crystal; space group; method; result
BaMgSnSe₄; No. 82; r2SCAN+rVV10, averaged at 300 K; mean hole mass 1.06 mₑ
Na₃SnSb₃Te₇; No. 146; r2SCAN+rVV10, averaged at 300 K; mean hole mass 0.33 mₑ
SrCaSi; No. 62; r2SCAN+rVV10, averaged at 300 K; mean hole mass 0.75 mₑ
CrSI; No. 216; r2SCAN+rVV10, averaged at 300 K; mean hole mass 3.10 mₑ
MgZn(OH)₄; No. 10; r2SCAN+rVV10, averaged at 300 K; mean hole mass 1.55 mₑ
Zn₃TeO₆; No. 146; a calculation of effective masses (r2SCAN on HSE06's structure, without spin-orbit coupling); "mean hole mass 3.62 mₑ; density-of-states mass of the electrons 0.26 mₑ; electron mass in the lightest direction 0.26 mₑ; electron mass in the heaviest direction 0.27 mₑ; electrons' distance to the next band at their edge 4.40 eV; density-of-states mass of the holes 7.39 mₑ"
HgCdAsBr; No. 24; r2SCAN, without spin-orbit coupling, averaged at 300 K; mean hole mass 1.39 mₑ
Sn2SeBr2; R-3m; a calculation of effective masses (r2SCAN on HSE06+D3's structure, without spin-orbit coupling); "mean hole mass 0.41 mₑ; density-of-states mass of the electrons 0.33 mₑ; electron mass in the lightest direction 0.23 mₑ; electron mass in the heaviest direction 0.84 mₑ; electrons' distance to the next band at their edge 1.27 eV; density-of-states mass of the holes 0.39 mₑ"